{"formula": "Ti3NbPdPt", "sg": "I4/mmm", "xc": "PBEsol", "formation energy per atom [eV atom⁻¹]": -0.5}